DFT results

CH3CH(CH3)NC adsorbed on Ni(111) by r2SCAN+rVV10//rev-vdW-DF2 (remark: the same calculation in rev-vdW-DF2 missed its lab check) => ΔE_form with CH4, NH3 and H2 gases as the energy reference 3.72 eV
free-standing GeO2 in the rutile structure (P42/mnm, (110) slab, thickness = 4 cation layers), 2×1 slab, coverage of 1 NH3 per 36 Å² on each face by r2SCAN on r2SCAN+rVV10 geometries (remark: not checked against measurements; sensitive to the arrangement of H) => magnitude of the vacuum-level step across the film 0.00 eV
WSi2 (space group I4/mmm), solute Ta atoms, chemical-potential range limited by precipitation of the pure elements or by vacancies forming spontaneously, without other compounds as competing phases by optB86b-vdW on r2SCAN geometries (remark: not checked against measurements; may not be converged with the cell's size; this route is in doubt) => activation energy for interstitial diffusion at equilibrium under W-rich conditions, referenced to the most stable site 9.70 eV, activation energy for interstitial diffusion at equilibrium under Si-rich conditions, referenced to the most stable site 10.62 eV
orthorhombic antipolar HfO2 (space group No. 61, Pbca) containing indium on 12.5% and niobium on 12.5% of its cation sites, relaxed lattice parameters and positions (zero stress), one Hf24In4Nb4O64 SQS, no configurational averaging by r2SCAN+rVV10 => mean atomic charge of In from Bader analysis 2.04 e, mean atomic charge of Hf from Bader analysis 2.73 e, mean atomic charge of Nb from Bader analysis 2.88 e, mean atomic charge of O from Bader analysis -1.33 e
melt-quenched amorphous InGaZnO4 (quench rate 3 K/ps), O atom (neighbours Ga at 1.88 Å (which has 4 O), Ga at 1.89 Å (3 O), Ga at 1.92 Å (4 O); 3.01 Å from the defect) at an O vacancy (charge 0; the missing O was bonded to 1 In and 2 Ga; nearest metals Ga at 1.7 Å, In at 1.9 Å, Ga at 2.4 Å, In at 3.3 Å and Ga at 3.4 Å), 1 eV broadening, energies calibrated against the measured ZnO peak by r2SCAN with a full core hole (remark: such values missed their lab check; a learned potential made the glass) => O K-edge absorption onset at a cross section of 0.25 Mb 532.43 eV, centroid energy of the O K-edge absorption spectrum between 528 and 548 eV 538.90 eV, location of the 1st of 3 maxima in the O K-edge absorption cross-section 535.8 eV, absorption peak position E_peak at the O K edge (peak 2 of 3) 537.5 eV, energy of the 3rd of 3 peaks in the O K-edge XAS spectrum 538.9 eV
gaseous ZrCl4(OH2)⁻, doublet, anion of: aquatetrachlorozirconium by ωB97X-D3(BJ) => largest Cl–Zr–O bond angle 169 degrees
amorphous In-Ga-Zn-O (In:Ga:Zn = 2:2:1), O atom (bonded to 1 In, 2 Ga and 1 Zn; 3.44 Å from the defect) at interstitial H (charge +1; as a hydroxyl; nearest metals In at 2.3 Å, Ga at 2.6 Å, In at 2.6 Å, In at 2.7 Å and Ga at 2.9 Å) by DFT (r2SCAN) (remark: such values missed their lab check; a learned potential made the glass) => ¹⁷O NMR quadrupolar coupling parameter C_Q 3.16 MHz, quadrupolar asymmetry parameter η_Q 0.42
Al at the Σ7 (111) twist grain boundary in fcc Cu, substituted for Cu, areal solute concentration 2.58 atoms/nm² by PBEsol + Landauer transport (remark: the same calculation in r2SCAN missed its lab check on pure metals' clean boundaries; the solute changed the boundary's structure; may not be converged) => additional specific resistance due to the solute 0.025 fΩ m², RA product 0.131 fΩ m², average probability of electron reflection 12.8 %, ballistic Landauer conductance per unit area 0.9727 ×10¹⁵ S/m²
gas-phase TeO2Cl2 fragmenting into TeOCl2 and atomic oxygen by B2GP-PLYP-D3(BJ)//ωB97X-D3(BJ) (remark: not checked against measurements) => ΔE_diss(0 K) 1.92 eV
polar orthorhombic (Pca21) Hf0.5Zr0.5O2 with La on 12.5% of the cation sites and W on 6.25% of the cation sites, stress-free, one quasi-random Hf13Zr13La4W2O64 cell by r2SCAN+rVV10 => volume per cation 35.11 Å^3, average anion off-centering along the polar direction, relative to the fluorite sites 0.252 Å
periodic (111) heterostructure of alternating SrTiO3 and CaTiO3 perovskite layers, 1 and 1 cation planes in turn, stress-free, space group Pmn21, pseudocubic axes a ≤ b ≤ c by DFT (LDA) (remark: not checked against measurements) => lattice parameter along the a axis 3.805 Å, cell parameter along the b axis 3.818 Å, unit-cell dimension c 3.818 Å, V_f.u. 55.47 Å^3, average cation–anion–cation bond angle between linked octahedra 159.9 degrees, max. cell-angle deviation from 90° 0.3 degrees
a-WO3 surface (4.1 OH nm⁻²) representing the native oxide of tungsten, reaction EtOH → OEt* + H* (by O-H scission; EtOH = ethanol), simulation cell cross-section 1.46 nm² by r2SCAN+rVV10 (remark: one patch of a glass that a learned potential made) => atoms-in-molecules (AIM) charge of the reacting W atom at the transition state 3.01 e, atoms-in-molecules (AIM) charge of the reacting H atom at the transition state 0.63 e